* Zr₅SiSb₃ (P6₃/mcm): DFT-r2SCAN average Bader volume per Zr atom 16.1 Å³, average Bader volume per Si atom 20.9 Å³, average Bader volume per Sb atom 29.1 Å³
* MgOs₂O₆ (P4₂/mnm): DFT-r2SCAN average Bader volume per Mg atom 4.6 Å³, average Bader volume per Os atom 10.7 Å³, average Bader volume per O atom 11.9 Å³
* C15 GdNi₂: DFT-r2SCAN average Bader volume per Gd atom 16.2 Å³, average Bader volume per Ni atom 14.7 Å³
* Ba₃PtIn₃ (C2/m): DFT-r2SCAN average Bader volume per Ba atom 32.1 Å³, average Bader volume per Pt atom 32.1 Å³, average Bader volume per In atom 39.0 Å³